Crystal & Case & Functional & Remark & Bader effective charge of carbon in the ground state [e] & Final-state Bader charge of C, including the core-hole charge [e] & Bader electrons gained by the adsorbate upon core-hole creation (overestimates the charge transfer) \\
\hline
pristine monoclinic HfO$_{2}$(001) & C atom (in C3H7O; bonded to 3 H and C; one of 2 alike) of reacted iPrOH (split into C3H7O (on Hf) and H (on O)), 0.95 nm⁻² coverage & r²SCAN on r²SCAN+rVV10 geometries & the surface is metastable, as it has a lower form; other products may be lower & 0.01 & -1.15 & 0.12 \\
clean (0001) surface of ruthenium & C atom (bonded to H and 2 C) of intact adsorbed HfCp2Me2, 0.99 nm⁻² coverage & r²SCAN on r²SCAN+rVV10 geometries & partly dissociated, with a bond stretched by over 18% & -0.08 & -1.25 & 0.89 \\